crystal  symmetry  case  functional  result
In4AlP4Sb  Cm  neutral In vacancy (site 1 of 4), 30-atom cell  HSE06  computed largest energy gap near the Fermi level 0.424 eV; computed energy gap between occupied and unoccupied states 0.000 eV; max. atomic spin moment m$_s$ 0.207 μ_B
CsCuCdS$_2$  Cmme, no. 67  -  vdW-DF2  effective mass of electrons 0.34 mₑ
Y2ScAlN4  I-4  Ga substituting for Al, 1 in 4  PBEsol0  computed largest energy gap near the Fermi level 4.000 eV; computed energy gap between occupied and unoccupied states 4.000 eV
IrAu$_2$Zn$_5$  C2/m, no. 12  neutral gold-site vacancy, relative to the pure elements, supercell of 32 atoms  r2SCAN+rVV10  formation energy 0.5 eV
LiSnBr$_3$  -  neutral lithium-site vacancy in a sheet, periodic cell with 20 atoms  HSE06  computed largest energy gap near the Fermi level 2.137 eV; computed energy gap between occupied and unoccupied states 0.465 eV; net spin magnetization integrated over the cell 1 μ_B; max. atomic spin moment m$_s$ 0.272 μ_B
SrPt$_2$ZnGe  -  thin film exposing the (100) face, slab thickness of about 9 Å, indexed in the ordered cell, Pt atoms nearest the surface replaced with Ni  PBEsol  work function 3.5 eV
alpha-Mg$_2$C$_3$  -  rhenium-for-magnesium substitution, 6.25% Re doping  r2SCAN+D3(BJ)  net spin magnetization integrated over the cell 1 μ_B; max. atomic spin moment m$_s$ 0.362 μ_B
Y$_5$Te  P4/mmm, no. 123  bromine-for-tellurium substitution, sublattice concentration 1/4  r2SCAN+D3(BJ)-ATM  substitution energy E$_{sub}$ 0.7 eV